Simulation summary

orthorhombic Mo2Pd10CuAg3 in No. 38 by DFT (PBEsol) (remark: doubtful: it relaxed to a cell whose proportions differ from the given one's by over 8%) → N(E) within ~0.4 eV of EF 0.754 states/eV per atom, ΔE_mix vs. I4/mmm MoPd5Ag2 and I4/mmm MoPd5Cu2 12.51 meV per atom
orthorhombic TaNb7P8 in No. 35 by DFT (PBEsol) → N(E) within ~0.4 eV of EF 0.238 states/eV per atom, Hill-averaged shear modulus GH 117.7 GPa, E_Hill 296.5 GPa, Voigt-Reuss-Hill Poisson ratio ν_VRH 0.259
orthorhombic La2Ag4ZnAl3 in No. 21 by HSE06 hybrid DFT → N(E) within ~0.4 eV of EF 0.554 states/eV per atom
Sn8Si7C in P1 by HSE06 hybrid DFT → N(E) within ~0.4 eV of EF 0.089 states/eV per atom
V6PtAl in Pm-3, neutral C interstitial, 32-atom cell by HISS → N(E) within ~0.4 eV of EF 0.585 states/eV per atom
tetragonal BaAu2InBi in No. 119, cadmium substitutional on indium, 1 of 5 replaced by r2SCAN+SOC → N(E) within ~0.4 eV of EF 0.444 states/eV per atom
orthorhombic SrMg4Ga2 in No. 65, neutral strontium vacancy, 42 atoms per supercell by r2SCAN+SOC → N(E) within ~0.4 eV of EF 0.426 states/eV per atom
hexagonal La2PtPdP2 in No. 187, selenium substitutional on phosphorus (next to 3 Pd), 1 of 8 replaced by DFT (PBEsol) → N(E) within ~0.4 eV of EF 0.497 states/eV per atom
trigonal VSnS3Te in No. 156, neutral antisite sulfur on the tin sublattice, 24 atoms per supercell by DFT-LDA → N(E) within ~0.4 eV of EF 0.459 states/eV per atom, near-EF spin polarization 66.12 %, total spin moment ms of the cell 4.557 μB, largest local magnetic moment (spin contribution) 1.462 μB
HfZr2N3 in P-6m2, neutral Zr-on-Hf antisite, 48-atom cell by HISS → N(E) within ~0.4 eV of EF 0.180 states/eV per atom
cubic Ag3AsO4 in No. 218, scandium substitutional on arsenic, 1 of 4 replaced by DFT (PBEsol) → N(E) within ~0.4 eV of EF 0.407 states/eV per atom
tetragonal V4Rh4Co in No. 139, palladium substitutional on rhodium, 1 of 12 replaced by SG4 → N(E) within ~0.4 eV of EF 1.112 states/eV per atom